DFT results

hybrid DFT (HSE06) gives cubic Sn3SiGe4 in P-43m a theoretical energy band gap of 0.4 eV.
DFT (PBEsol) gives rhombohedral calcium lanthanum niobium oxide Ca2LaNbO6 in R3 (under 4 GPa) a cell volume per atom of 14 Å^3/atom.
hybrid DFT (HSE06) predicts that Sc2ZrGaC in P4/mmm has an electronic DOS in a window of about ±0.2 eV centered on the Fermi energy of 0.305 states/eV per atom.
WC gives tetragonal Cu4PtAl5 intermetallic in P4/mmm an electronic DOS in a window of about ±0.2 eV centered on the Fermi energy of 0.242 states/eV per atom.